DFT results

Task: estimate the HSE06 on r²SCAN geometries result for an O atom (bonded to 3 In and 1 Zn at 2.00 to 2.24 Å) in non-crystalline In–Ga–Zn oxide with [In]:[Ga]:[Zn] = 3:1:2 (quenched structure 5, no defects) (remark: such values missed their lab check; a learned potential made the glass).
Answer: nuclear quadrupole coupling constant C_Q of ¹⁷O 1.66 MHz

Task: estimate the r2SCAN meta-GGA result for an O atom (bonded to 2 In, 1 Ga and 1 Zn; 2.72 Å from the defect) at interstitial H (charge -1; as H on metal; nearest metals Ga at 1.6 Å, Zn at 2.6 Å, Zn at 2.9 Å, Zn at 3.0 Å and Zn at 3.0 Å) in non-crystalline In–Ga–Zn oxide with [In]:[Ga]:[Zn] = 1:1:4 (remark: such values missed their lab check; a learned potential made the glass; usually not the lowest form at this charge).
Answer: nuclear quadrupole coupling constant C_Q of ¹⁷O -1.62 MHz and ηQ 0.48